crystal  space group  system  functional  remark  result
Ag2MgSnS4  I-42m  -  PBEsol  -  hole mass (harmonic mean over directions) 0.266 m_e
GeSSe  I212121, #24  -  GLLB-SC  doubtful  hole mass (harmonic mean over directions) 0.635 m_e
C20H16Br2  P-1, #2  under 3 GPa  HSE06+D3  doubtful  hole mass (harmonic mean over directions) 2.959 m_e
Nb2La2BaO9  I4/mmm, #139  uniaxial [100] strain of -1%  PBEsol  -  hole mass (harmonic mean over directions) 1.673 m_e; energy relative to the unstrained cell 1.225 meV/atom; uniaxial stress, positive in tension -2.732 GPa
fcc Ar  Fm-3m  at 6 GPa  MS1  doubtful  hole mass (harmonic mean over directions) 1.495 m_e
C6Cl2N2S4  P21/c, #14  under biaxial strain of -1.2% in the (001) plane  LDA  -  hole mass (harmonic mean over directions) 3.333 m_e
PbIn2SnO6  R-3  at 6 GPa  GLLB-SC  doubtful  hole mass (harmonic mean over directions) 1.405 m_e
Bi2PbS4  R-3m, #166  -  rev-vdW-DF2  -  hole mass (harmonic mean over directions) 0.447 m_e
C8H5FN2O6  P-1, #2  -  LDA  doubtful  hole mass (harmonic mean over directions) 8.022 m_e
TiMg6S8  Fm-3m, #225  -  r2SCAN  -  hole mass (harmonic mean over directions) 0.662 m_e; median energy of the optical transitions 6.579 eV
OsLu2LiO6  P21/c, #14  keeping the LiLa2OsO6 lattice  PBEsol  doubtful: the gap is so narrow that the bands may be inverted  hole mass (harmonic mean over directions) 2.263 m_e
La3CuZrS7  P63  -  r2SCAN+SOC  -  hole mass (harmonic mean over directions) 1.649 m_e
Li3AsO4  P-43n, #218  ε_biax = +3% in the (001) plane, all other strains zero  PBEsol  -  hole mass (harmonic mean over directions) 1.862 m_e; median energy of the optical transitions 9.405 eV; energy relative to the unstrained cell 7.609 meV/atom; mean in-plane stress, positive in tension 4.178 GPa
C13H10N4O5  C2  -1.5% biaxial strain in the (010) plane  r2SCAN+D3(BJ)  doubtful  hole mass (harmonic mean over directions) 3.115 m_e
MgLi2SiS4  I-4, #82  under biaxial strain of -2% in the (001) plane  PBEsol  doubtful  hole mass (harmonic mean over directions) 1.836 m_e
NaS  Cmce  -  GLLB-SC  -  hole mass (harmonic mean over directions) 1.779 m_e
SiF4  C2/c, #15  -  rVV10  doubtful  hole mass (harmonic mean over directions) 7.030 m_e
Mg2Sn3ZnO6  Pm  -  rev-vdW-DF2  doubtful  hole mass (harmonic mean over directions) 1.739 m_e
C10H9N3  P-1, #2  under 2 GPa  rVV10  -  hole mass (harmonic mean over directions) 2.364 m_e
Mg2Pb2SSe3  P4mm, #99  under biaxial strain of -1.5% in the (110) plane  r2SCAN  -  hole mass (harmonic mean over directions) 0.328 m_e; energy relative to the unstrained cell 4.895 meV/atom; mean in-plane stress, positive in tension -2.167 GPa
GeBr3  R-3, #148  keeping the GeI3 lattice  r2SCAN+D3(BJ)  doubtful  hole mass (harmonic mean over directions) 2.296 m_e
MgB2Se4  I4/m, #87  -  r2SCAN  -  hole mass (harmonic mean over directions) 0.548 m_e; shear modulus (Hill average) 24.66 GPa; Young's modulus (Hill average) 60.02 GPa; elastic constant C11 55.35 GPa; elastic constant C12 18.64 GPa
BaTeP2O8  C2/m  -  MS0  -  hole mass (harmonic mean over directions) 3.250 m_e
ZrSrP2O8  P-3m1, #164  -  r2SCAN  -  hole mass (harmonic mean over directions) 2.240 m_e